r2SCAN+rVV10 predicts that the band of the symmetric Si-O stretch of O bonded to C and Si (mixed with the motion of the slab's own bonds; the lower in wavenumber of 2 such; one mode per cell) at the reacting site after the step O-H* + SiPh(OMe)3 → O-SiPh(OMe)2* + MeOH on α-cristobalite SiO2(101) slab bearing 4.9 single silanols (≡Si-OH) per square nanometer of surface (1.6 nm² per periodic cell) (remark: the product may have lower forms; less sure, as it couples to atoms that were held) has a band composition (share of the assigned motion) of 13 %.